Within r²SCAN+rVV10, Bi2In5 (space group C2/m) is found to have a nearest-neighbour spacing d(In–In) of 3.07 angstrom and a minimum In–Bi interatomic distance of 3.11 angstrom. Ag2GaSnSe4 (space group I-4) was studied in r²SCAN+rVV10, where its minimum Ga–Se interatomic distance equals 2.42 angstrom, its minimum Ag–Se interatomic distance equals 2.62 angstrom and its minimum Sn–Se interatomic distance equals 2.72 angstrom. MnPd12Au3 (space group P4/mmm) was studied in r2SCAN meta-GGA, where its minimum Mn–Pd interatomic distance equals 2.74 angstrom, its nearest-neighbour spacing d(Pd–Pd) equals 2.74 angstrom and its minimum Pd–Au interatomic distance equals 2.79 angstrom. ZnCo3Y3 (space group Cmcm) was studied in r2SCAN meta-GGA, where its nearest-neighbour spacing d(Co–Co) equals 2.30 angstrom, its minimum Co–Zn interatomic distance equals 2.51 angstrom and its minimum Y–Co interatomic distance equals 2.83 angstrom.